(101) face of alpha-cristobalite SiO2 carrying 4.9 hydroxyls per square nanometre as single silanols, Si atom (in H2IO3Si; bonded to H, O and I, and to O of the surface) of the adsorbed product of the step O-SiH2I* + O3 → O-SiHI(OOOH)* (earlier: SiH2I2 binds at O-H and loses I as HI), coverage 0.61 per nm²; PBEsol ΔSCF on r2SCAN+rVV10 geometries (remark: not checked against measurements; the product may have lower forms); Si 2p3/2 core-level shift relative to Si bonded to 2 H and 2 I in gas-phase SiH2I2: 0.27 eV
amorphous In-Zn oxide (In:Zn = 5:1), O atom (neighbours In at 2.11 Å (which has 5 O), In at 2.25 Å (6 O), In at 2.30 Å (5 O), In at 2.34 Å (6 O); 2.25 Å from the defect) at an O vacancy (charge +2; the missing O was bonded to 4 In; nearest metals In at 2.3 Å, In at 2.7 Å, In at 2.7 Å, In at 2.8 Å and In at 3.4 Å); HSE06 on r2SCAN geometries (remark: such values missed their lab check; a learned potential made the glass; the sign means little, as η is near 1); ¹⁷O quadrupole coupling constant (C_Q): 2.67 MHz; electric field gradient asymmetry parameter: 0.92
adsorbed CH3 on the Al-terminated ZrAl3(110) slab in the D0₂₃ structure; detailed balance with unit sticking on optB88-vdW//rev-vdW-DF2 (remark: the same calculation in rev-vdW-DF2 missed its lab check on binding energies); log₁₀ of the desorption rate coefficient in s⁻¹ at 200 °C: -6.7; log₁₀ of the desorption rate coefficient in s⁻¹ at 300 °C: -2.8; log₁₀ of the desorption rate coefficient in s⁻¹ at 400 °C: -0.2
monoclinic HfO2 [P21/c], Lu on Hf's site next to Ta on Hf's site, in its lowest form at each charge; DD-r2SCAN (remark: the supercell may bias an open shell's anisotropy; not checked against measurements); change in formation energy per unit tensile biaxial strain in the (001) plane for charge state +1 with the Fermi level at the valence band maximum: -31 meV/%; rate of change of formation energy with axial tensile strain, stress applied along [100] only, charge +1, electron chemical potential at the valence band maximum: 5 meV/%
interstitial Cl in amorphous In-Ga-Zn oxide (In:Ga:Zn = 1:4:1), at a site where it rests at charge -1 as a chloride ion, with Cl bonded to Zn at 2.43 Å, In at 2.83 Å, In at 3.00 Å, Fermi level at the conduction band minimum, against ½Cl2; hybrid DFT (HSE06) (remark: a learned potential made the glass; not checked against measurements; one site in one model); formation energy in charge state -1: -0.56 eV
GaN:Sn (P63mc, [Sn] = 2.7×10²¹ cm⁻³, 6.25% of N sites), periodic array of neutral dopants, at the undoped r2SCAN lattice, no spin-orbit coupling; LAK on r2SCAN geometries (remark: not checked against measurements); calculated mean energy of the lowest minority-spin impurity band in the gap above the valence band edge: 1.13 eV; calculated bottom of the lowest minority-spin impurity band in the gap, above the valence band edge: 0.58 eV; calculated top of the lowest impurity band in the minority-spin channel in the band gap, measured from the valence band maximum: 1.40 eV; filling fraction of the lowest-lying minority-spin impurity band within the gap: 100 %; Sn character of the lowest minority spin in-gap impurity band: 36 %; fraction of the lowest minority-spin in-gap impurity band localized on the neighbors of Sn: 31 %
amorphous In-Zn oxide (In:Zn = 2:1), O atom (neighbours In at 2.10 Å (which has 5 O), In at 2.11 Å (5 O), In at 2.14 Å (5 O); 2.44 Å from the defect) at an O vacancy holding two H (charge 0; as two H on metals; the missing O was bonded to 4 In; nearest metals In at 2.1 Å, In at 2.3 Å, In at 2.4 Å, In at 2.8 Å and Zn at 3.7 Å); DFT (r2SCAN) (remark: not checked against measurements; a learned potential made the glass; with the core hole its sign may differ); initial-state O 1s binding energy relative to the average for oxygen in the defect-free film: -0.24 eV; initial-state O 1s core-level binding energy shift relative to the same atom in the defect-free structure: -0.41 eV
Si(001)-2×1 slab with Ge as its top layer and no other adsorbates, reaction CH2* → CH* + H* (decomposition of an adsorbed fragment; the group's H moves to a surface Ge atom that is two bonds from its site) bridging the two atoms of one dimer (Ge and Ge), 2.36 nm² cell; transition-state theory on RPBE//r2SCAN+rVV10 (remark: r2SCAN+rVV10 missed its lab check on barriers); log10 of the barrier-crossing rate constant (k in s⁻¹) at 400 °C: -5.1; log10 of the barrier-crossing rate constant (k in s⁻¹) at 600 °C: -0.9; log10 of the barrier-crossing rate constant (k in s⁻¹) at 800 °C: 1.8; log10 of the barrier-crossing rate constant (k in s⁻¹) at 1000 °C: 3.7
interstitial Cl in amorphous In-Ga oxide (In:Ga = 1:5), mean over 3 sites with 2 Ga around the defect's anion; hybrid DFT (HSE06) (remark: a learned potential made the glass; not checked against measurements; a lower hop is often missed; one hop doesn't show how mobile it is); minimum Ea for a single Cl hop (q = -1): 1.56 eV
orthorhombic Hf0.5Zr0.5O2 sandwiched between two TiN(111) electrodes with 5.6 extra O/nm², O atom (bonded to 1 Hf at 2.07 Å and 3 Ti at 2.09 to 2.34 Å; 2.9 Å from the defect's centre; 1.3 Å outside the electrode's outer plane that the polarization points towards) at Cl on N's site (0.9 Å into the electrode from the electrode's outer plane that the polarization points towards) in a stack; LAK ΔSCF on r2SCAN geometries (remark: atoms' shifts narrowly missed their lab check; one small model of the interface; the oxide has a head-to-head domain wall; the oxide's binding energies are probably too high); O 1s CEBE (zero at EF, scale calibrated to one measured line): 531.39 eV
H interstitial near the Si(111) interface with Si3N4, 3.1 Å into the amorphous Si3N4 from interface 2, bonded to 2 Si at charge +1, bonded to 1 Si at charge -1; hybrid DFT (HSE06) (remark: one site in one model; shallow levels aren't counted; includes a wider rearrangement of the stack); charge state stable for all Fermi levels in the Si band gap: 1 e
elementary step HI* → H* + I* on the (110) surface of tetragonal MoSi2 terminated by both Mo and Si; rev-vdW-DF2 (remark: not checked against measurements); ΔE_rxn (species adsorbed separately): -1.18 eV
elementary step CH3CH2I(ad) → CH2CH2I(ad) + H(ad) on acac-modified Ru(0001) (ligand density 2.5 nm⁻²), 1.59 nm² cell, acac: acetylacetonate; optB88-vdW//rev-vdW-DF2 (remark: the same calculation in rev-vdW-DF2 missed its lab check on clean surfaces' barriers; the barrier may be too high, as the path starts above the reactants' lowest state); forward barrier Ea,fwd, referenced to the adsorbed reactant: 1.96 eV; Ea,app (from the gas-phase reactant): 0.45 eV
TaF5(PH3) → TaF4(PH3) + F (gas phase); CCSD(T)//ωB97X-D3(BJ) (remark: not checked against measurements); 0 K bond dissociation energy: 6.22 eV
atomic Br adsorbed on Si-terminated NbSi2(10-12) precovered with 6.5 Br per nm², 1.53 nm² cell; rev-vdW-DF2 (remark: the surface itself rearranges); shortest interfacial Br–Si bond, adsorbate Br to surface Si: 2.54 Å; shortest interfacial Br–Nb bond, adsorbate Br to surface Nb: 2.73 Å
MgZnSe2 [P-4m2], phosphorus at an interstitial site, an ordered alloy; r2SCAN+rVV10 (remark: the guest may have taken a host atom's site); phosphorus Bader net charge at a total defect charge of +3: 0.36 e
bare Mo(110) surface, band of the antisymmetric deformation of CH3 bonded to Al (2 modes per cell) at the reacting site after the step AlMe2(OiPr) → AlMe(OiPr)* + Me*, 1.1 nm² cell; DFT (PBEsol) (remark: such values missed their lab check in r2SCAN+rVV10; the product may have lower forms); mean harmonic wavenumber weighted by IR intensity: 1365 cm⁻¹
4H-SiC [P63mc], silicon monovacancy neighboring carbon on the silicon site, 4H polytype, charge -2, Cs symmetry, local vibrational mode: the 3rd highest of 4 found about its light atoms, mainly a stretch of C-C, in a phonon gap; RPBE at r2SCAN's lattice (remark: its lab check passed, but had no case like this; the ground state's spin is unsure; further local modes may be missing); harmonic wavenumber ν̃: 690 cm⁻¹
zero-bias (short-circuit) capacitor with Pt(110) contacts on both faces of a P42/nmc Hf0.5Zr0.5O2(100) layer, 8 cation planes thick, ordered alloy, clamped to the polar phase's lattice, pseudocubic indices, fourfold axis in the plane along the polar phase's long axis, fcc Pt strained to fit the film, abrupt single-domain model; TASK on r2SCAN+rVV10 geometries (remark: the same calculation in HSE06 missed its lab check; the electrode is strained by up to 5.7%; an electrode reconstructed); electron injection barrier (average of top and bottom contacts): 2.58 eV; average p-type Schottky barrier height of the two interfaces: 2.90 eV
3C-SiC (F-43m) with V on 6.25% of the Si sites (3.0×10²¹ cm⁻³), periodic array of neutral dopants, at the undoped r2SCAN lattice, site symmetry -42m, no spin-orbit coupling; LAK on r2SCAN geometries (remark: not checked against measurements; another form is close in energy, and other methods may prefer it); mean energy of the minority-spin V d level in the conduction band above the valence band edge: 3.67 eV; minority-spin V d resonant band minimum in the conduction band relative to the VBM: 2.65 eV; minority-spin V d CB-resonance top, E − E_VBM: 4.94 eV; occupancy of the minority-spin V d resonance in the conduction band: 0.0 %; V weight of the minority-spin V d level in the CB: 66 %
sapphire (Al2O3), substitutional vanadium on the aluminum site, charge +1, spin 1/2, about C1 symmetry, nucleus: V with 6 O at 1.80 to 2.00 Å, part of the defect and with the most spin; r2SCAN on HSE06 geometries; N↑ − N↓ in the atom's Voronoi cell: 0.958 electrons
initially bare GaAs(110), after adsorbing 8.9 Br per nm², 1.35 nm² cell; r2SCAN+rVV10 (remark: a rebuilt layer, which a real surface needn't reach); number of broken back bonds per cell: 14
amorphous In-Ga-O with In:Ga = 2:1, In atom (bonded to 7 O; to 6 O without the defect; 3.49 Å from the defect) at interstitial H (charge -1; as a hydroxyl; nearest metals In at 2.6 Å, In at 2.6 Å, In at 2.6 Å, Ga at 2.8 Å and In at 2.9 Å); HSE06 on r2SCAN geometries (remark: such values missed their lab check, which had only other elements; a learned potential made the glass; it may ionize in a larger cell; metals trap two of the electrons, and in HSE06 such forms are almost never as stable as charge +1); ¹¹⁵In quadrupole coupling C_Q (eQV_zz/h): -259 MHz
rutile TiO2, substitutional osmium on the titanium site, charge +1, spin 3/2, about D2h symmetry, nucleus: O with 1 Os at 1.94 Å and 2 Ti at 2.00 to 2.01 Å, 1.94 Å from the atom with the most spin, mean of 4 alike; hybrid DFT (HSE06); ¹⁷O HFC principal value Aii (lowest in magnitude): -4.40 MHz; ¹⁷O HFC principal value Aii (second largest in magnitude): 5.72 MHz; principal component of A(¹⁷O) with the largest absolute value: -9.54 MHz; core correction A1c to the ¹⁷O Fermi-contact hyperfine coupling: 5.81 MHz
HfZrO4 [Pc], substitutional silicon on the hafnium site neighboring substitutional gallium on the hafnium site, polar orthorhombic phase, Hf and Zr in alternate (001) planes, charge 0, spin 1/2, about C1 symmetry, nucleus: Ga with 4 O at 1.89 to 1.96 Å, part of the defect, 2.89 Å from the atom with the most spin; hybrid DFT (HSE06) (remark: a lower, rearranged state exists); nuclear quadrupole coupling constant (NQCC) of gallium-69: 23.5 MHz; asymmetry parameter η: 0.42; N↑ − N↓ in the atom's Voronoi cell: -0.001 electrons; p-orbital spin population in the atom's PAW sphere: -0.001 electrons
non-polar Pbcn phase of HfO2 with 3.12% of the cations replaced by Mg and 6.25% by Nb, stress-free, one quasi-random Hf29Nb2MgO64 cell; DFT-LDA (remark: not checked against measurements); energy above the polar orthorhombic phase (Pca2_1): 111.9 meV per formula unit
hydroxylated wurtzite ZnO(0001) surface with a bridging OH density of 5.6 nm⁻², reaction O-H* + Zn(iPr)2 → O-Zn(iPr)* + C3H8 (first ligand exchange), 1.08 nm² cell; HSE06-D3(BJ)//r2SCAN+rVV10 (remark: not checked against measurements; the polar slab has an unscreened field); ΔE_ads before reaction (negative if bound): -1.39 eV; E_rxn (separated products vs. separated reactants): -1.71 eV; energy of reaction from isolated reactants to adsorbed products, before any product desorbs: -2.17 eV; desorption energy of the gas-phase product: 0.46 eV
first transition state in the aqueous cleavage of the Si-O bond of SiF3-OSn(OH)3 (a cluster model of a silicate of Sn) by HF2⁻, 3 further explicit waters, etchant at 1 mol/L, associative path; at this point: Si-F forms and 2 H transfers; B3LYP-D4/C-PCM; Si–O_LG distance (LG: leaving group): 1.573 Å; imaginary frequency magnitude: 149 cm⁻¹; bond-forming Si–F distance: 2.380 Å; angle between the forming bond and the leaving-group bond: 84 deg
wurtzite AlN [P63mc], Li on Al's site next to Mg on Al's site, charge 0, spin 3/2, about Cs symmetry, nucleus: Al with 4 N at 1.86 to 1.89 Å, 1.86 Å from the atom with the most spin, mean of 2 alike; hybrid DFT (HSE06) (remark: the isotropic part lacks core polarization); isotropic component of the aluminum-27 hyperfine interaction: -9.26 MHz; b(²⁷Al) = (A∥ − A_iso)/2: 0.35 MHz
O_i near the a-HfO2/a-InGa3Zn2O8 interface, 0.0 Å into the amorphous HfO2 from interface 2, bonded to 2 O at charge +2, bonded to 2 Hf + 1 In + 1 Zn at charge -2, Fermi level at the VBM of amorphous InGa3Zn2O8, against O2 molecules; DFT (r2SCAN) (remark: one site in one model; includes a wider rearrangement of the stack; the defect moves or rebonds away from this site; not converged with the cell's size; not checked against measurements); defect formation energy in charge state -1: 1.38 eV; defect formation energy in charge state -2: 2.03 eV
diamond cubic Si [Fd-3m], Pt on Si's site next to Te on Si's site, in its lowest form at each charge; hybrid DFT (HSE06) (remark: the spin is unsure); defect relaxation volume for q = 0: 10.8 Å³; minimum dE_f/dε over defect orientations for biaxial tensile strain in the (001) plane, charge state 0: -178 meV/%; (dE_f/dε_∥)_max over orientations, (001) biaxial strain, tension positive, q = 0: -36 meV/%; strain sensitivity of the defect formation energy under [110] uniaxial tensile stress, signed minimum over orientations (q = 0): -110 meV/%; dE_f/dε for uniaxial stress ∥ [110] (ε > 0 in tension, q = 0, max. over orientations): 37 meV/%
amorphous Ga2O3, Ga atom (bonded to 5 O; 3.58 Å from the defect) at an O vacancy (charge +2; the missing O was bonded to 3 Ga; nearest metals Ga at 1.9 Å, Ga at 1.9 Å, Ga at 2.0 Å, Ga at 3.1 Å and Ga at 3.2 Å); DFT (r2SCAN) (remark: such values missed their lab check; a learned potential made the glass); ⁷¹Ga quadrupolar coupling constant C_Q: -17.1 MHz; electric field gradient asymmetry parameter: 0.63